Computed values

Calculations on InTaNi₂ [P4/mmm] with HSE06 hybrid DFT yield a Θ_D (elastic) of 313.6 K.
With SevenNet-l3i5 (machine-learned potential), we obtain for Cd₇BeS₇Se [R3m] a ΔE_f of -0.65 eV/atom.
With HSE06 hybrid DFT, we obtain for NiTa2Cl12 [P-1] a highest spin moment of any atom of 1.701 μ_B.
Calculations on Ni₂Se₃ [R3̄] with LAK yield a D(E) averaged from about 0.2 eV below to about 0.2 eV above E_F of 0.572 states/eV per atom.
Calculations on B20 CrGe [P213] (+1.5% uniaxial strain along [111], other dimensions held) with SevenNet-l3i5 (machine-learned potential) yield an energy relative to the unstrained structure of 2.194 meV/atom and a stress along the uniaxial loading direction (positive for tension) of 3.408 GPa.
With r2SCAN meta-GGA, we obtain for BaLaFeHfO6 [I-4] (remark: not the ground state; doubtful: two programs disagree under PBEsol) an average nearest-neighbor distance at the 6-coordinate Hf site of 2.069 Å.
Calculations on TiTa₂VS₈ [P2/m] with rVV10 yield a D(E) averaged from about 0.4 eV below to about 0.4 eV above E_F of 0.519 states/eV per atom, a spin polarisation near the Fermi level of 25.54 %, a Hill-averaged shear modulus G_H of 30.25 GPa, a Hill-averaged Young's modulus of 73.57 GPa, a highest spin moment of any atom of 1.306 μ_B and a Poisson's ratio (Voigt–Reuss–Hill average) of 0.216.
Calculations on Pd₆AuAl₂ [Fmmm] with HSE06 hybrid DFT yield a volume per atom of 14.9 A^3/atom.